Calculated properties

monoclinic ZrO₂ (P2₁/c), Al substitutional on Zr complexed with a N substitutional on O (Al_Zr–N_O), charge +3, spin 1/2, on the O site with 3 Zr at a mean 2.09 Å, about C1 symmetry, nucleus: Zr with 7 O at 2.07 to 2.31 Å, 3.23 Å from the atom with the most spin
functional: DD-PBE0 on HSE06 geometries
remark: the isotropic part lacks core polarization
anisotropic component (A∥ − A_iso)/2 of the ⁹¹Zr hyperfine tensor: -3.20 MHz

monoclinic HfO₂, Zr substitutional on Hf complexed with a missing O atom (Zr_Hf–V_O), charge -1, spin 1/2, on the O site with 4 Hf at a mean 2.20 Å, about C1 symmetry, nucleus: Zr with 6 O at 2.12 to 2.28 Å, part of the defect and with the most spin
functional: r2SCAN on HSE06 geometries
remark: hardly checked against measurements for such a metal; the orbital term is left out, and may be large; the isotropic part lacks core polarization; in a test radical the isotropic part was over 25% off the all-electron value
anisotropic component (A∥ − A_iso)/2 of the ⁹¹Zr hyperfine tensor: -10.1 MHz

ordered Hf₀.₅Zr₀.₅O₂ (Pc), Mg substitutional on Hf complexed with a Ta substitutional on Hf (Mg_Hf–Ta_Hf), polar orthorhombic phase, Hf and Zr in alternate (001) planes, charge -2, spin 1/2, about C1 symmetry, nucleus: Zr with 7 O at 2.04 to 2.27 Å, 3.41 Å from the atom with the most spin
functional: hybrid DFT (HSE06)
remark: hardly checked against measurements for such a metal; the isotropic part lacks core polarization
anisotropic component (A∥ − A_iso)/2 of the ⁹¹Zr hyperfine tensor: -0.55 MHz

wurtzite AlN, B substitutional on Al complexed with a Zr substitutional on Al (B_Al–Zr_Al), charge -1, spin 1, about Cs symmetry, nucleus: Zr with 5 N at 2.13 to 2.60 Å, part of the defect and with the most spin
functional: hybrid DFT (HSE06)
remark: hardly checked against measurements for such a metal; sensitive to the k-mesh; the orbital term is left out, and may be large; the isotropic part lacks core polarization
anisotropic component (A∥ − A_iso)/2 of the ⁹¹Zr hyperfine tensor: 6.26 MHz

zircon (ZrSiO₄), N substitutional on O complexed with a missing O atom (N_O–V_O), charge 0, spin 1/2, about Cs symmetry, nucleus: Zr with 6 O at 2.07 to 2.27 Å and 1 N at 2.12 Å, 3.06 Å from the atom with the most spin
functional: r2SCAN on HSE06 geometries
remark: this charge is never the stable one; the isotropic part lacks core polarization; in a test radical the isotropic part was over 25% off the all-electron value
anisotropic component (A∥ − A_iso)/2 of the ⁹¹Zr hyperfine tensor: -2.00 MHz

bixbyite In₂O₃, Mg substitutional on In complexed with a Zr substitutional on In (Mg_In–Zr_In), charge +1, spin 1/2, on the In site with 6 O at a mean 2.18 Å and the In site with 6 O at a mean 2.19 Å, about C1 symmetry, nucleus: Zr with 6 O at 2.05 to 2.20 Å, part of the defect, 4.98 Å from the atom with the most spin
functional: r2SCAN on HSE06 geometries
remark: the isotropic part lacks core polarization; in a test radical the isotropic part was over 25% off the all-electron value
anisotropic component (A∥ − A_iso)/2 of the ⁹¹Zr hyperfine tensor: -0.10 MHz

alpha-quartz SiO₂ (P3₂21), Ga substitutional on Si complexed with a Zr substitutional on Si (Ga_Si–Zr_Si), charge 0, spin 1/2, about C1 symmetry, nucleus: Zr with 4 O at 1.90 to 2.05 Å, part of the defect, 2.05 Å from the atom with the most spin
functional: hybrid DFT (HSE06)
remark: HSE06, which gave the structure, may spread the hole too far; the isotropic part lacks core polarization
anisotropic component (A∥ − A_iso)/2 of the ⁹¹Zr hyperfine tensor: -5.77 MHz

sapphire (Al₂O₃), C substitutional on Al complexed with a Zr substitutional on Al (C_Al–Zr_Al), charge -1, spin 1/2, about C1 symmetry, nucleus: Zr with 7 O at 1.91 to 2.82 Å and 1 C at 2.24 Å, part of the defect, 2.24 Å from the atom with the most spin
functional: hybrid DFT (HSE06)
remark: this charge is never the stable one; the isotropic part lacks core polarization
anisotropic component (A∥ − A_iso)/2 of the ⁹¹Zr hyperfine tensor: -7.91 MHz